Computed values

Rh$_4$La$_2$SrAs$_4$ in Pmmm, orthorhombic by r2SCAN meta-GGA → mean interband ε2 from 800 to 2500 nm 25
Ba$_{10}$As$_4$O$_3$ in I4/mmm, tetragonal by r²SCAN+rVV10 → energy of formation -1.76 eV/atom